DFT results

1. eta-UO3, +1.8% shear strain between [100] and [010]: PBEsol lowest zone-center optical phonon frequency (negative if imaginary) 64.62 cm⁻¹, average high-frequency dielectric constant 6.835, orientationally averaged refractive index in the long-wavelength limit 2.614
2. CoAu5In2Bi2 [P3m1]: PET-OMat-S (machine-learned potential) lowest zone-center optical phonon frequency (negative if imaginary) 23.20 cm⁻¹
3. Pb3Si [Pmma]: MACE-MPA-0 (machine-learned potential) lowest zone-center optical phonon frequency (negative if imaginary) 13.26 cm⁻¹
4. YBO2Se [Cmc21]: MACE-MPA-0+D3(BJ) (machine-learned potential) lowest zone-center optical phonon frequency (negative if imaginary) 81.54 cm⁻¹
5. Fe3GaZn2 [P4/mmm]: MACE-MPA-0 (machine-learned potential) lowest zone-center optical phonon frequency (negative if imaginary) 122.9 cm⁻¹
6. YSc3AlN5 [Imm2]: MACE-MPA-0 (machine-learned potential) lowest zone-center optical phonon frequency (negative if imaginary) -232.4 cm⁻¹
7. Mn2IrO4 [P2/m]: PBEsol lowest zone-center optical phonon frequency (negative if imaginary) 55.41 cm⁻¹
8. Pb2SnZnTe4 [Pm]: PET-OMat-S (machine-learned potential) lowest zone-center optical phonon frequency (negative if imaginary) 18.38 cm⁻¹
9. rock-salt YN [Fm-3m], -0.8% biaxial strain in the (110) plane: SOGGA lowest zone-center optical phonon frequency (negative if imaginary) 186.8 cm⁻¹
10. PtCuO2 [R-3m]: PBEsol lowest zone-center optical phonon frequency (negative if imaginary) 150.1 cm⁻¹
11. Ti2GaN [R-3m]: PBEsol lowest zone-center optical phonon frequency (negative if imaginary) 133.1 cm⁻¹
12. FePdNi [P-6m2]: EAM (force field) lowest zone-center optical phonon frequency (negative if imaginary) -113.3 cm⁻¹